Simulation summary

| Compound | Space group | Theory | Remark | ΔH_f [eV per atom] | experimental value |
|---|---|---|---|---|---|
| LiInSi2O6 pyroxene | - | LDA | doubtful: it includes the strain energy of another functional's geometry | -2.8 | - |
| La8Ag6CuAu | I4/mmm | PBEsol | - | -0.3 | - |
| Ga4 S3 Se1 | #8 | LDA | - | -0.7 | - |
| Cr12CoRu3 | Fm-3 | SevenNet-0 (machine-learned potential) | - | -0.1 | - |
| Ag1 In1 Mg1 S1 Se2 | #8 | LDA | doubtful: it includes the strain energy of another functional's geometry | -0.7 | - |
| Co1 Ir4 Pt3 Sr8 | #160 | r2SCAN | doubtful: it includes the strain energy of another functional's geometry | -0.5 | - |
| Cd2 Mg3 S4 Se2 Zn1 | #1 | PBEsol | - | -1.0 | - |
| Zr2RhCo | Cmcm | MACE-MPA-0 (machine-learned potential) | - | -0.5 | - |
| Al6 Ir2 Nb3 Ta1 | #156 | PBEsol | - | -0.6 | - |
| Al1 In2 Pd1 Pt2 Zr3 | #38 | LDA | doubtful: it includes the strain energy of another functional's geometry | -0.9 | - |
| MnFe3CoPd2Ni | C2/m | HSE06 | doubtful: it includes the strain energy of another functional's geometry | -0.2 | - |
| Hf1 S2 Te4 Zr2 | #8 | rev-vdW-DF2 | - | -1.1 | - |
| Al1 Cu2 In1 S4 | #121 | vdW-DF3-opt1 | doubtful: it includes the strain energy of another functional's geometry | -0.8 | - |
| NbGe | P213 | HSE06 | doubtful: it includes the strain energy of another functional's geometry | -0.5 | - |
| Cd1 Cu1 In1 S4 Zn1 | #82 | vdW-DF3-opt1 | - | -0.7 | - |
| HgZnSe2 | Cm | PBEsol | - | -0.4 | - |
| Au3 La3 Pd2 | #63 | PET-OMAD-S (machine-learned potential) | - | -0.8 | - |
| Ag1 Au2 Cu1 Sn2 | #71 | WC | doubtful: it includes the strain energy of another functional's geometry | -0.1 | - |
| Ca1 Se3 Sn2 | #12 | HSE06 | doubtful: it includes the strain energy of another functional's geometry | -1.0 | - |
| Ge3 Ni2 Zr2 | #63 | HSE06 | doubtful: it includes the strain energy of another functional's geometry | -0.7 | - |
| Ni2Zn2Ge | P-3m1 | r2SCAN | - | -0.2 | - |
| Ge3 Te4 | #12 | PBEsol | - | 0.0 | - |
| Al1 Cu4 Ga3 Se2 Te6 | #1 | r2SCAN | - | -0.4 | - |
| Ge1 Sb1 Y2 | #63 | HSE06 | doubtful: it includes the strain energy of another functional's geometry | -1.1 | - |
| Ag1 Sr8 Zn1 | #65 | WC | - | 0.0 | - |
| F2 H1 Li1 | #166 | r2SCAN | - | -2.5 | formation enthalpy = -225.22 kcal/mol (298 K) |
| Si2 Ta3 V3 | #155 | r2SCAN+SOC | - | -0.4 | - |
| Br6 Hg2 K1 Na1 | #148 | PET-MAD-S 1.6 (machine-learned potential) | - | -1.2 | - |
| Ba2SH2 | P-3m1 | r2SCAN | - | -1.3 | - |
| Cl2 Ni3 O10 Se4 | #12 | HSE06 | not the ground state | -1.0 | - |
| W8Cr | I4/mmm | PBEsol | - | 0.0 | - |
| Hf2 Zn3 | #63 | r2SCAN+SOC | doubtful: it includes the strain energy of another functional's geometry | -0.2 | - |